According to r²SCAN, the neutral lanthanum vacancy in ClLaSe in Pnma (24-atom cell) has a total magnetic moment per cell of 1 μ_B and a maximum spin magnetic moment on a single atom of 0.206 μ_B.
At the r2SCAN+D3(BJ)-ATM level, a zinc substitutional on gallium in C$_{3}$GaNSi$_{3}$ in Pm (1 in 4) shows a total magnetic moment per cell of 1 μ_B and a maximum spin magnetic moment on a single atom of 0.260 μ_B.
According to SCAN+rVV10, Ti substituting for Sc in ScCo in Pm-3m (1 in 16) (remark: doubtful: the moment doesn't fit the electron count, so bands are partly filled on this k-mesh) has a total magnetic moment per cell of 6.788 μ_B and a maximum spin magnetic moment on a single atom of 1.147 μ_B.
At the optB88-vdW level, an antimony substitutional on selenium (next to 1 Cd and 3 Hg) in Cd$_{2}$HgSSe$_{2}$ in P3m1 (1 in 8) (remark: doubtful: the moment doesn't fit the electron count, so bands are partly filled on this k-mesh) shows a total magnetic moment per cell of 0.667 μ_B and a maximum spin magnetic moment on a single atom of 0.113 μ_B.
At the BLYP+D3 level, the neutral indium vacancy (next to 4 P) in Al$_{2}$In$_{3}$NP$_{4}$ in Cm (30-atom cell) shows a total magnetic moment per cell of 1 μ_B and a maximum spin magnetic moment on a single atom of 0.378 μ_B.
At the optB88-vdW level, a chlorine substitutional on oxygen (3-fold site) in orthorhombic copper metagermanate (1 in 24) (remark: not the ground state; doubtful: the moment doesn't fit the electron count, so bands are partly filled on this k-mesh) shows a total magnetic moment per cell of 4.275 μ_B and a maximum spin magnetic moment on a single atom of 0.578 μ_B.
At the LDA level, a bismuth substitutional on silicon (next to 3 Ge and 1 Sn) in Ge$_{4}$Si$_{3}$Sn$_{5}$ in P3m1 (1 in 9) (remark: doubtful) shows a total magnetic moment per cell of 0.287 μ_B and a maximum spin magnetic moment on a single atom of 0.010 μ_B.
At the r²SCAN level, a bromine substitutional on chlorine (site 2 of 2) in Cl$_{5}$NiRb$_{2}$ in I4mm (1 in 20) shows a total magnetic moment per cell of 4 μ_B and a maximum spin magnetic moment on a single atom of 0.880 μ_B.
According to LDA, Cu substituting for Hg in CsLiHgSe2 in Cmme (1 in 6) has a total magnetic moment per cell of 0.999 μ_B and a maximum spin magnetic moment on a single atom of 0.222 μ_B.
At the r2SCAN+rVV10 level, the neutral silver vacancy in AgCl$_{6}$CrRb$_{2}$ in Fm$\bar{3}$m (40-atom cell) shows a total magnetic moment per cell of 11 μ_B and a maximum spin magnetic moment on a single atom of 2.840 μ_B.
At the PBEsol level, an oxygen substitutional on chlorine (site 2 of 2) in AuCl$_{2}$IRb$_{4}$ in P2/m (1 in 8) shows a total magnetic moment per cell of 1 μ_B and a maximum spin magnetic moment on a single atom of 0.965 μ_B.
According to r2SCAN+D3(BJ)-ATM, a silver substitutional on silicon in orthorhombic beryllium silicon nitride in Pna2$_{1}$ (1 in 8) has a total magnetic moment per cell of 3 μ_B and a maximum spin magnetic moment on a single atom of 0.530 μ_B.
According to r2SCAN+D3(BJ)-ATM, the neutral mercury vacancy in BeGeHgSe$_{4}$ in I$\bar{4}$ (35-atom cell) has a total magnetic moment per cell of 2 μ_B and a maximum spin magnetic moment on a single atom of 0.207 μ_B.
At the r2SCAN+D3(BJ) level, a tellurium substitutional on iodine in BrINbSe$_{2}$ in P$\bar{1}$ (1 in 6) shows a total magnetic moment per cell of 1 μ_B and a maximum spin magnetic moment on a single atom of 0.402 μ_B.
At the PBEsol level, a silicon substitutional on phosphorus in CdP$_{2}$Rb$_{4}$ in R$\bar{3}$m (1 in 8) shows a total magnetic moment per cell of 1 μ_B and a maximum spin magnetic moment on a single atom of 0.174 μ_B.
At the r²SCAN level, the neutral oxygen self-interstitial in Al$_{3}$CrO$_{8}$Zn$_{2}$ in R$\bar{3}$m (28-atom cell) shows a total magnetic moment per cell of 6 μ_B and a maximum spin magnetic moment on a single atom of 2.518 μ_B.
According to r2SCAN+rVV10, Fe substituting for Al in chalcopyrite AgAlS2 in I-42d (25% Fe) has a total magnetic moment per cell of 5 μ_B and a maximum spin magnetic moment on a single atom of 3.679 μ_B.
According to mBEEF, Sn substituting for Sb in Ba3Sb2P in P-62m (8.33% Sn) has a total magnetic moment per cell of 0.998 μ_B and a maximum spin magnetic moment on a single atom of 0.237 μ_B.
According to r²SCAN, a copper substitutional on zinc (site 3 of 4) in S$_{3}$SeZn$_{4}$ in R3m (1 in 16) (remark: doubtful: the moment doesn't fit the electron count, so bands are partly filled on this k-mesh) has a total magnetic moment per cell of 0.620 μ_B and a maximum spin magnetic moment on a single atom of 0.309 μ_B.
According to PBEsol+U, the neutral oxygen vacancy (site 3 of 4) in BaBiLaNiO$_{6}$ in Cm (30-atom cell) (remark: doubtful: the cells may be in different spin or electronic states, so their differences needn't come from the stated change) has a total magnetic moment per cell of 6 μ_B.
According to r2SCAN+rVV10, a neutral phosphorus-on-aluminum antisite in AlBGa$_{2}$P$_{4}$ in P3m1 (32-atom cell) (remark: doubtful) has a total magnetic moment per cell of 0.230 μ_B and a maximum spin magnetic moment on a single atom of 0.051 μ_B.
At the TASK level, a nitrogen substitutional on sulfur in ClSSrTl in R3m (1 in 7) shows a total magnetic moment per cell of 0.986 μ_B.
At the r²SCAN level, Pt substituting for Li in NaLi2AsO4 in Pmn21 (12.5% Pt) shows a total magnetic moment per cell of 1 μ_B and a maximum spin magnetic moment on a single atom of 0.507 μ_B.
According to LDA, the neutral chlorine vacancy (1-fold site) in iodine(I) chloride (ICl) in Cm (32-atom cell) has a total magnetic moment per cell of 1 μ_B and a maximum spin magnetic moment on a single atom of 0.328 μ_B.